compound & case & method & remark & kinetic energy of the reflected Ar [eV] & share of its energy that the reflected Ar keeps [%] & exit angle of the reflected Ar (from the normal) [degrees] & scattering angle of the reflected Ar (from its incident direction) [degrees] \\
\hline
pristine Cu(100) & one impact of a neutral 25 eV Ar atom, θ = 0°, trajectory passing 0.95 Å from one outermost Cu and 1.75 Å from a second outermost Cu, substrate at 0 K & r²SCAN molecular dynamics & one trajectory, not a mean & 3.29 & 13.2 & 12 & 168 \\
p(2×2)-reconstructed clean Ge(100) with buckled dimers & one impact of a neutral 50 eV Ar atom, impinging normally, impact parameters 0.78 Å (Ge, 3.0 Å below the top) and 1.28 Å (Ge, 4.4 Å below the top), slab 0 K & r²SCAN molecular dynamics & not checked against measurements; one trajectory, not a mean & 0.85 & 1.7 & 7 & 173 \\